Simulation summary

| Formula | Space group | Theory | Result |
|---|---|---|---|
| triclinic SbF5 | P-1 | r²SCAN+D4 | average volume per atom 14.0 Å³ per atom |
| orthorhombic KGeCl3 | P212121 | DD-r²SCANH with spin-orbit coupling | computed band gap E_g 6.19 eV |
| tetragonal SrLaCrO4 | I4mm | r2SCAN meta-GGA | net magnetic moment μ 0.00 μ_B/atom |
| RbCoCrF6 | C2/m | r²SCAN+U | average volume per atom 15.2 Å³ per atom |